Within r²SCAN (on a learned potential's structure), a Σ5(310) grain boundary in Cu with its roomy atom taken out and S for its tight atom is found to have a specific grain boundary resistance of 1.118 fΩ m².